First-principles data

| crystal | symmetry | system | theory | remark | electrical resistivity in the T → 0 limit [μΩ cm] | residual electrical resistivity normalized by defect concentration [μΩ cm per % of sites] |
|---|---|---|---|---|---|---|
| Ru | P63/mmc | randomly placed Sb atoms on Ru sites, 3.1 per 100 lattice sites, atoms at rest, averaged over directions | r²SCAN + Kubo-Greenwood on PBEsol geometries | - | 26.6 | 8.5 |
| Cu | Fm-3m, #225 | niobium atoms randomly occupying copper lattice sites, c = 12.0/100 per lattice site, no phonons, direction-averaged | PBEsol + Kubo-Greenwood | - | 124 | 10 |
| CoSi2 | Fm-3m | randomly placed S atoms on Si sites, 2.9 per 100 lattice sites, or 4% of the Si sites, atoms at rest, averaged over directions | r²SCAN + Kubo-Greenwood on PBEsol geometries | the extrapolation to zero broadening is over 20% unsure | 9.7 | 3.3 |
| Al$_{3}$Y | P6$_{3}$/mmc, #194 | randomly located aluminum vacancy defects (V_Al), mean over directions with stationary atoms, defect-to-lattice-site ratio 6.2:100, or 8% of the aluminum positions | r²SCAN + Kubo-Greenwood on PBEsol geometries | - | 89.1 | 14 |
| WC | P-6m2 | randomly placed F atoms on C sites, 11.8 per 100 lattice sites, or 24% of the C sites, atoms at rest, averaged over directions | LDA + Kubo-Greenwood on PBEsol geometries | many defects may have changed form on relaxing | 254 | 22 |
| Ta | Im-3m, #229 | bromine atoms randomly occupying tantalum lattice sites, c = 6.0/100 per lattice site, no phonons, direction-averaged | PBEsol + Kubo-Greenwood | - | 43.6 | 7.3 |
| TiN | Fm-3m, #225 | tantalum atoms randomly occupying titanium lattice sites, mean over directions with stationary atoms, defect-to-lattice-site ratio 2.9:100, or 6% of the titanium positions | PBEsol + Kubo-Greenwood | the extrapolation to zero broadening is over 20% unsure; spin-orbit coupling, which is left out, could raise it | 1.4 | 0.49 |
| Al$_{3}$Sc | Pm-3m, #221 | chlorine atoms randomly occupying aluminum lattice sites, mean over directions with stationary atoms, defect-to-lattice-site ratio 12.0:100, or 16% of the aluminum positions | PBEsol + Kubo-Greenwood | many defects may have changed form on relaxing | 149 | 12 |
| Co2Si | Pnma | randomly placed Co atoms on Si sites, 3.1 per 100 lattice sites, or 9% of the Si sites, begun with parallel moments, atoms at rest, averaged over directions, two spin channels in parallel | r²SCAN + Kubo-Greenwood on PBEsol geometries | the extrapolation to zero broadening is over 20% unsure; may be somewhat high, as the method gives the perfect crystal a resistivity too; spin mixing could raise it; unreliable and perhaps mostly an artifact, as the method gives even the perfect crystal a sizable resistivity; the host has few or slow carriers, so it may be off severalfold; functionals differ widely on it; any ferromagnetism of this host is weak, and may not be real; this functional tends to overestimate metals' moments | 57.1 | 18 |
| RuAl | Pm-3m, #221 | zirconium atoms randomly occupying aluminum lattice sites, mean over directions with stationary atoms, defect-to-lattice-site ratio 6.1:100, or 12% of the aluminum positions | r²SCAN + Kubo-Greenwood on PBEsol geometries | - | 25.2 | 4.1 |
| CuAl$_{2}$ | I4/mcm, #140 | molybdenum atoms randomly occupying aluminum lattice sites, mean over directions with stationary atoms, defect-to-lattice-site ratio 6.2:100, or 9% of the aluminum positions | LDA + Kubo-Greenwood on PBEsol geometries | - | 89.2 | 14 |
| Ni3Al | Pm-3m | randomly placed Al atoms on Ni sites, 12.0 per 100 lattice sites, or 16% of the Ni sites, begun with parallel moments, atoms at rest, averaged over directions, two spin channels in parallel | LDA + Kubo-Greenwood on PBEsol geometries | spin-orbit coupling, which is left out, would probably raise it; any ferromagnetism of this host is weak, and may not be real | 138 | 11 |
| NiSi | Pnma | randomly placed Hf atoms on Si sites, 12.0 per 100 lattice sites, or 24% of the Si sites, atoms at rest, averaged over directions | PBEsol + Kubo-Greenwood | the lattice partly rebuilt itself on relaxing; a cell changed shape, which a film might not allow; not fully relaxed | 201 | 17 |
| Rh | Fm-3m, #225 | tantalum atoms randomly occupying rhodium lattice sites, c = 5.8/100 per lattice site, no phonons, direction-averaged | r²SCAN + Kubo-Greenwood on PBEsol geometries | - | 15.9 | 2.8 |